Calculated properties

Within r2SCAN, P at the (11-21)[1-100] symmetric tilt grain boundary in hcp Ru (most stable site, one solute atom per 0.84 nm²) is found to have a d_min(P-Ru) at the P solute of 2.41 angstrom, a P solute charge from Bader analysis of -0.28 e and a Voronoi polyhedral volume of the P solute atom of 13.1 Å3.